First-principles data

silanol-terminated SiO2 (α-cristobalite, (101) face) with 4.9 single ≡Si–OH sites per nm², Sb atom (in Br2Sb; bonded to 2 Br, and to O of the surface) of the adsorbed product of the step O-H* + SbBr3 → O-SbBr2* + HBr, at a coverage of 0.61/nm²; PBEsol ΔSCF on r2SCAN+rVV10 geometries (remark: not checked against measurements; the product may have lower forms; less sure, as electrons probably drifted into a level that the hole pulls down); ΔEB(Sb 3d5/2) relative to Sb bound to 3 Br in SbBr3(g) -0.78 eV